Simulation summary

When Pd2Ga (space group C2/m) is calculated with optB86b-vdW, the density of states within about 0.2 eV of the Fermi energy is 0.293 states/eV per atom. We ran LDA on IrCo5 (space group P-62m) (+1.2% shear strain between [1-100] and [0001]) and found that its density of states within about 0.2 eV of the Fermi energy is 1.451 states/eV per atom, its spin polarization near the Fermi level is 14.83 %, its highest spin moment of any atom is 1.450 μ_B, its E_strain is 0.597 meV per atom and its shear component of the stress tensor is 1.500 GPa. When Zr6CSb (space group R-3) is calculated with LDA, the density of states within about 0.2 eV of the Fermi energy is 0.782 states/eV per atom. When CrPt4NiP (space group P4/mmm) is calculated with r2SCAN+rVV10, the density of states within about 0.2 eV of the Fermi energy is 0.791 states/eV per atom, the spin polarization near the Fermi level is 73.30 % and the highest spin moment of any atom is 3.131 μ_B. When Ti4FeRh (space group P4/mmm) is calculated with MS-PBEl, the density of states within about 0.2 eV of the Fermi energy is 0.777 states/eV per atom. We ran rev-vdW-DF2 on Ti2Rh2GaAl (space group P-6m2) and found that its density of states within about 0.2 eV of the Fermi energy is 0.651 states/eV per atom. We ran AM05 on Ba3Mg3In2Ga (space group P-62m) (remark: doubtful) and found that its density of states within about 0.2 eV of the Fermi energy is 0.897 states/eV per atom. When Mg2TiHg (space group P4/mmm) is calculated with MS2, the density of states within about 0.2 eV of the Fermi energy is 0.770 states/eV per atom and the ⟨vF⟩ is 3.670 10⁵ m/s. We ran optPBE-vdW on Zr5Ni4Al (space group P4/m) (+1.6% uniaxial strain along [110], other dimensions held) and found that its density of states within about 0.2 eV of the Fermi energy is 0.719 states/eV per atom. We ran optB88-vdW on AuGe4 (space group Ccce) (-1.2% biaxial strain in the (010) plane) and found that its density of states within about 0.2 eV of the Fermi energy is 0.414 states/eV per atom. When Au6InSb (space group Pmm2) (+3% uniaxial strain along [100]) is calculated with HISS+SOC (remark: doubtful: the k-mesh, or the interpolation on it, may be too coarse), the density of states within about 0.2 eV of the Fermi energy is 0.244 states/eV per atom. When ZrTaSTe3 (space group P3m1) (+1.5% biaxial strain in the (0001) plane) is calculated with optB88-vdW, the density of states within about 0.2 eV of the Fermi energy is 0.702 states/eV per atom, the E_strain is 3.385 meV per atom and the mean biaxial stress (tension positive) is 1.450 GPa. When CoNi3 (space group P-6m2) (+1% biaxial strain in the (0001) plane) is calculated with HSE06 (remark: doubtful: the average over energy may be far from the value at the Fermi level itself, and can even change the other way), the density of states within about 0.2 eV of the Fermi energy is 0.464 states/eV per atom. We ran r2SCAN on Mo5Al2C2N (space group R-3m) and found that its density of states within about 0.2 eV of the Fermi energy is 0.800 states/eV per atom. We ran PBEsol on MgIrRuMnC (space group Pmmm) (remark: not the ground state) and found that its density of states within about 0.2 eV of the Fermi energy is 0.695 states/eV per atom, its spin polarization near the Fermi level is -12.57 %, its Voigt–Reuss–Hill shear modulus is 121.0 GPa, its E_VRH is 302.6 GPa, its highest spin moment of any atom is 2.155 μ_B and its Poisson's ratio (Hill) is 0.250. We ran r2SCAN+SOC on Sr2Cu2Al (space group R-3m) (+1.2% biaxial strain in the (0001) plane) and found that its density of states within about 0.2 eV of the Fermi energy is 0.651 states/eV per atom, its E_strain is 2.999 meV per atom and its mean biaxial stress (tension positive) is 1.348 GPa. When ordered In0.75Ga0.25As (space group I4/mmm) (at 0.5 GPa) is calculated with HSE06, the density of states within about 0.2 eV of the Fermi energy is 0.508 states/eV per atom. We ran TASK on V5S4 (space group I4/m) (+1.2% biaxial strain in the (100) plane) and found that its density of states within about 0.2 eV of the Fermi energy is 0.593 states/eV per atom. When LaYP2 (space group R-3m) is calculated with WC, the density of states within about 0.2 eV of the Fermi energy is 0.120 states/eV per atom. When CoAg2Sn4 (space group C2/m) is calculated with optPBE-vdW, the density of states within about 0.2 eV of the Fermi energy is 0.421 states/eV per atom. We ran AM05 on LaPtAu2 (space group C2/c) (at 4.5 GPa) and found that its density of states within about 0.2 eV of the Fermi energy is 0.426 states/eV per atom. When LaScSb (space group I4/mmm) is calculated with PBEsol, the density of states within about 0.2 eV of the Fermi energy is 1.472 states/eV per atom. When FeIn2SnO6 (space group R3) is calculated with PBEsol, the density of states within about 0.2 eV of the Fermi energy is 0.482 states/eV per atom, the spin polarization near the Fermi level is -94.48 % and the highest spin moment of any atom is 3.548 μ_B. We ran r2SCAN on Ag4Al (space group R-3m) and found that its density of states within about 0.2 eV of the Fermi energy is 0.269 states/eV per atom, its Voigt–Reuss–Hill shear modulus is 30.75 GPa, its E_VRH is 83.98 GPa, its elastic stiffness c11 is 149.8 GPa, its elastic stiffness c12 is 87.33 GPa and its elastic stiffness c13 is 72.80 GPa. We ran vdW-DF2 on ZrPd3Ge4 (space group Pm) and found that its density of states within about 0.2 eV of the Fermi energy is 0.558 states/eV per atom. We ran r2SCAN+rVV10 on Co2Pt2PdMn2Ni (space group C2/m) and found that its density of states within about 0.2 eV of the Fermi energy is 0.500 states/eV per atom, its spin polarization near the Fermi level is -37.44 % and its highest spin moment of any atom is 3.939 μ_B. We ran TM on SbSe (space group Imm2) and found that its density of states within about 0.2 eV of the Fermi energy is 0.059 states/eV per atom. We ran r2SCAN on Ti3Co4Ag (space group R-3m) and found that its density of states within about 0.2 eV of the Fermi energy is 0.755 states/eV per atom, its Voigt–Reuss–Hill shear modulus is 52.37 GPa, its E_VRH is 144.0 GPa, its elastic stiffness c11 is 294.6 GPa, its elastic stiffness c12 is 157.1 GPa and its elastic stiffness c13 is 134.6 GPa. We ran HSE06 on Hg8Ge (space group I4/mmm) (on the lattice of Au8Ge) (remark: doubtful) and found that its density of states within about 0.2 eV of the Fermi energy is 0.229 states/eV per atom. When Ta5Mn4Ni (space group P4/mmm) is calculated with PBEsol+SOC, the density of states within about 0.2 eV of the Fermi energy is 0.641 states/eV per atom. We ran PBEsol on Pt5NiAu4 (space group P4/mmm) and found that its density of states within about 0.2 eV of the Fermi energy is 0.862 states/eV per atom, its spin polarization near the Fermi level is -17.32 % and its highest spin moment of any atom is 0.799 μ_B. We ran HSE06 on CsKUBr6 (space group F-43m) (remark: doubtful) and found that its density of states within about 0.2 eV of the Fermi energy is 0.914 states/eV per atom and its spin polarization near the Fermi level is 100 %.